{"compound": "surface reaction CH3OH_ads → CH3_ads + OH_ads on Mo(110) with a F precoverage of 10.7 × 10¹⁴ atoms/cm²", "system": "surface cell area 1.12 nm²", "method": "r2SCAN+rVV10//rev-vdW-DF2", "remark": "not checked against measurements; the layer rearranges into a lower form than its reference; the layer has a lower arrangement that the search missed", "energy change of the surface reaction, each species adsorbed on its own [eV]": -1.48}
{"compound": "CH3N(C)CH2CH2N(CH2)CH3* → CH3N(C)CH2CH2N(CH)CH3* + H* on Al/Co-terminated CoAl(110)", "method": "rev-vdW-DF2", "remark": "not checked against measurements", "energy change of the surface reaction, each species adsorbed on its own [eV]": -0.37}
{"compound": "reaction Ru(C2H5)Cp(CO)* → Ru(C2H5)(Cp)* + CO* on Ru(0001)", "method": "RPBE//rev-vdW-DF2", "remark": "this method puts whole depositions too far uphill", "energy change of the surface reaction, each species adsorbed on its own [eV]": -0.39}
{"compound": "dissociation of adsorbed HCl into Cl and H adatoms on Si-terminated IrSi(011) (lattice constants b < a < c)", "method": "r2SCAN+rVV10//rev-vdW-DF2", "remark": "not checked against measurements", "energy change of the surface reaction, each species adsorbed on its own [eV]": -1.67}
{"compound": "SiIOH* → SiOH* + I* on the Si-terminated Mo3Si(110) surface", "method": "r2SCAN+rVV10//rev-vdW-DF2", "remark": "not checked against measurements", "energy change of the surface reaction, each species adsorbed on its own [eV]": -0.15}
{"compound": "α-quartz SiO2(0001) with 9.7 geminal silanols per nm²", "system": "etch step (*O)2SiF2 + HCl(g) + H2O(g) → (*O)SiClF2 + *OH + H2O(g) (HCl breaking the Si-O back bond, with H2O as the proton's relay), 1.44 nm² cell", "method": "HSE06-D3(BJ)//r2SCAN+rVV10 with a CCSD(T) cluster correction", "remark": "not checked against measurements", "reaction energy ΔEr (free reactants → free products) [eV]": 0.77, "ΔE (separated reactants → adsorbed products) [eV]": 0.23}
{"compound": "the reaction SiH3N(CH3)2* → SiH2N(CH3)2* + H* on Si-terminated tetragonal MoSi2(112)", "method": "r2SCAN+rVV10//rev-vdW-DF2", "remark": "not checked against measurements", "energy change of the surface reaction, each species adsorbed on its own [eV]": -1.13}
{"compound": "reaction Ta(N(CH3)2)2(NH3)* → Ta(HN(CH3)2)(N(CH3)2)(NH2)* on N-terminated ε-TaN(10-11)", "method": "RPBE//rev-vdW-DF2", "remark": "this method puts whole depositions too far uphill", "energy change of the surface reaction, each species adsorbed on its own [eV]": -0.22}
{"compound": "the reaction hfac* → CHC(CF3)O* + CF3CO* on Ir(111)", "system": "hfac: hexafluoroacetylacetonate", "method": "RPBE//rev-vdW-DF2", "remark": "not checked against measurements", "energy change of the surface reaction, each species adsorbed on its own [eV]": -1.02}
{"compound": "dissociation of adsorbed HCN into adsorbed CH and N on Cu(111)", "method": "r2SCAN+rVV10//rev-vdW-DF2", "remark": "not checked against measurements", "energy change of the surface reaction, each species adsorbed on its own [eV]": 1.46}
{"compound": "dissociation of adsorbed NH3 into adsorbed NH2 and an adsorbed H atom on Si-terminated PtSi(011) (axes b < a < c)", "method": "rev-vdW-DF2", "remark": "not checked against measurements", "energy change of the surface reaction, each species adsorbed on its own [eV]": -0.60}
{"compound": "clean (110) surface of tungsten", "system": "reaction MoCp2H2 → C10H11Mo* + H* (by C-H scission; MoCp2H2 = bis(cyclopentadienyl)dihydridomolybdenum) at a full inhibitor layer of (dimethylamino)trimethylsilane (bound by SiMe3(NMe2) → SiC5H14N* + ½ H2; 2.0 per nm²), 1.48 nm² supercell", "method": "rev-vdW-DF2//r2SCAN+rVV10", "remark": "not checked against measurements; other bonds change too; the inhibitors move aside, over an unknown barrier", "reaction energy from the separated reactants to the adsorbed products [eV]": -2.68}